First-principles data

crystal & space group & system & method & remark & result \\
\hline
MgSc₃Fe₈ & R3m & - & DFT (PBEsol) & - & lattice parameter a 4.817 Å; lattice parameter c 23.61 Å \\
Ti₂Ag(101) surface & I4/mmm & 14.1 Å thick layer & DFT (LDA) & - & work function Φ 3.24 eV \\
VPt₁₂Au₃ & P4/mmm & - & DFT (LDA) & - & DOS near E_F (about ±0.4 eV) 1.125 states/eV per atom \\
Ti₇Mn₂(110) surface & C2/m & 11.5 Å thick layer & SevenNet-0 (machine-learned potential) & - & surface energy σ 2.15 J/m² \\
CoRhCu₂Al₄ & Cmm2 & - & PET-OMat-S (machine-learned potential) & - & cell volume per atom 13.1 Å^3/atom \\
TaAlN2 & P3m1 & (11-20) surface, 9.3 Å film & hybrid DFT (HSE06) & - & ionization energy 3.40 eV \\
La3AuAg3 & Imm2 & (010) surface, 9.4 Å film & hybrid DFT (HSE06) & doubtful: it includes the strain energy of another functional's geometry & surface energy σ 0.90 J/m² \\
ordered Sr₀.₅Ca₁.₅PdNiAs₄ & Cm & - & MACE-MPA-0 (machine-learned potential) & - & v_t (polycrystal) 1.888 km s⁻¹; elastic Debye temperature θ_D 231.6 K \\